Computed values

| Compound | Symmetry | Functional | Magnetic moment per atom [μB/atom] |
|---|---|---|---|
| Cu₂CdSn₃S₈ | No. 212 | r2SCAN+rVV10 | 0.00 |
| wolframite-type FeVO4 | P2/c | r2SCAN+U | 0.00 |